Computed values

Within PBE, a slab cut parallel to the (110) plane of silicon(IV) oxide (about 11 Å thick, with Se for the outermost O) is found to have an electron affinity χ of 3.4 eV.